crystal & space group & theory & mean interatomic distance between silicon and its 5 nearest neighbouring atoms [Å] \\
\hline
IrSi$_{2}$ & C2/m & DFT (r2SCAN) & 2.504 \\